First-principles data

Within SevenNet-0 (machine-learned potential), SrNiPdGaSi (No. 28) (superlattice with 2/2 periodicity) is found to have a ΔEf of -0.65 eV/atom. Within DFT (PBEsol), Li2RuIrNi2Ga2 (P-4m2) (2 + 2 superlattice) is found to have a density of electronic states g(E) within roughly 0.4 eV on either side of the Fermi level of 0.632 states/eV per atom.